Computed values

Calculations on NiAs-type PdTe ([0001], [1-100] shear strain component = +2.25%) with PET-MAD-S 1.6 (machine-learned potential) yield an E<sub>strain</sub> of 0.443 meV/atom and a shear stress of 0.255 GPa.
With SevenNet-l3i5 (machine-learned potential), we obtain for Sc3SnO in Pm-3m a formation enthalpy of -1.8 eV per atom.
Calculations on C5H5ClISb in P21/m with DFT (LDA) yield a directional harmonic mean hole mass ⟨1/m<sub>h</sub>*⟩⁻¹ of 0.960 m_0.
With DFT-PBEsol, we obtain for LaY<sub>2</sub>ScP<sub>4</sub> in Imma a theoretical E<sub>gap</sub> of 0.0 eV.
Calculations on ScCd2Zn in Fm-3m with DFT-PBEsol yield a lowest optical phonon frequency at Γ (imaginary shown as negative) of 109.7 cm^-1.
Calculations on Be<sub>3</sub>HgTe<sub>4</sub> in P-43m with DFT-r2SCAN yield a C<sub>44</sub> of 35.57 GPa, a Voigt-Reuss-Hill Poisson ratio ν<sub>VRH</sub> of 0.272, an aggregate compressional wave velocity V<sub>P</sub> of 3.941 km/s, an isotropic aggregate V<sub>S</sub> of 2.207 km/s and a Debye temperature from elastic constants of 248.1 K.
Calculations on YAlCO in R-3m (-2.4% strain applied along the [11-20] axis) with MS0 yield a directional harmonic mean hole mass ⟨1/m<sub>h</sub>*⟩⁻¹ of 0.440 m_0.
Calculations on Al<sub>4</sub>B<sub>3</sub>Sb<sub>3</sub>As<sub>4</sub> in R3m with DFT-PBEsol yield a formation enthalpy of 0.1 eV per atom.
In the lab, Sb2O5 (phase not stated) shows a band gap of 3.0 eV (anodic passive film on the metal). Calculations on Sb<sub>2</sub>O<sub>5</sub> in C2/c with WC yield a theoretical E<sub>gap</sub> of 0.8 eV.
With r2SCAN-L, we obtain for Ge4SSe2Te in R3m an atomic volume of 24 Å3/atom.
Calculations on Ti8AgPdZn2 in I4/mmm with DFT-PBEsol yield a density of states within about 0.4 eV of the Fermi energy of 0.769 states/eV per atom.
With DFT-r2SCAN, we obtain for MoRu<sub>8</sub> in I4/mmm a density of states within about 0.2 eV of the Fermi energy of 1.060 states/eV per atom.